First-principles data

Compound & Symmetry & Case & Functional & Remark & Result \\
\hline
low-density a-InGaZnO$_{4}$ (ρ = 5.53 g/cm³) & - & Ga atom (neighbours O at 1.81, 1.82 and 1.83 Å; H at 1.73 Å; nearest metal Zn at 3.15 Å; 1.73 Å from the defect) at an O vacancy holding two H (charge +1; as two H on metals; the missing O was bonded to 1 Ga and 2 Zn; nearest metals Zn at 1.8 Å, Ga at 2.2 Å, Zn at 2.5 Å, Zn at 3.3 Å and Ga at 3.7 Å) & DFT-r2SCAN & a learned potential made the glass; the structure isn't a minimum in HSE06; this form is never the stable one in HSE06 & net s spin on the atom (in its PAW sphere) -0.002 electrons; net p spin on the atom (in its PAW sphere) 0.010 electrons; net d spin on the atom (in its PAW sphere) 0.011 electrons \\
amorphous RuO$_{2}$ film on Ru(0001) bearing 3.8 OH/nm² (model of the native oxide on Ru) & - & reaction BuPO3H2 → O2P(OH)Bu* + H* (by O-H scission; BuPO3H2 = butylphosphonic acid), cell footprint 1.57 nm² & RPBE//r2SCAN+rVV10 & r2SCAN+rVV10 missed its lab check on barriers; a lower path may exist; a structure isn't fully relaxed; its electronic state is in doubt; one patch of a glass that a learned potential made & transition-state energy (relative to the separated reactants) 0.41 eV \\
cubic SiC & No. 216 & C-site Ge at the (111) ISF, charge state 0 & r2SCAN (VASP) & - & Bader charge of Ge (on the site nearest the fault plane) -1.9 e; shortest Ge-Si distance (on the site nearest the fault plane) 2.164 Å; displacement of Ge off its site (on the site nearest the fault plane) 0.01 Å; Bader charge of Ge (far from the fault) -1.9 e; shortest Ge-Si distance (far from the fault) 2.161 Å; displacement of Ge off its site (far from the fault) 0.00 Å \\
initially clean Ir(111) after adsorption of 1.3 Br atoms per nm² & - & reaction HBr(g) → Br(surface) + 1/2 H2(g), simulation cell with a 0.76 nm² cross-section parallel to the surface & r2SCAN+rVV10 & this method missed its lab check & mean reaction energy (from zero up to this coverage) -1.58 eV \\
hydroxylated α-Al$_{2}$O$_{3}$(0001) with 15.3 bridging OH/nm², after substitution of 10.2 OH/nm² by Cl & - & reaction OH(surface) + HCl(g) → Cl(surface) + H2O(g), simulation cell with a 1.37 nm² cross-section parallel to the surface & r2SCAN+rVV10 & not checked against measurements; a rebuilt layer, which a real surface needn't reach & mean reaction energy (from zero up to this coverage) 0.45 eV; mean reaction energy (from 5.1 per nm² up to this coverage) 0.53 eV \\
cubic Mo & No. 229 & pure shear stress on the (110) plane in the [001] direction & DFT-r2SCAN & this method missed its lab check & ideal shear strength (first peak of the true stress) 22.5 GPa; ratio of the ideal strength to the shear modulus 0.224 \\
MoO(CH$_{3}$)F$_{3}$···SiF(OSiH$_{3}$)$_{3}$ product complex formed from MoOF$_{4}$ and Si(CH$_{3}$)(OSiH$_{3}$)$_{3}$ in the gas phase & - & singlet; second reactant: a molecular model of a methyl; surface modeled: a low-k organosilicate & r2SCAN-D4//ωB97X-D3(BJ) & not checked against measurements & enthalpy at 298 K relative to the separated reactants -52.7 kJ/mol \\
cubic C & No. 227 & Os$_{\mathrm{C}}$ defect, net spin moment: 1 μB for charge +1, 0 μB for charge 0 & DFT-HSE06 & such barriers missed their lab check, and real ones can be far lower & Marcus capture barrier (hole capture at charge 0) 0.71 eV \\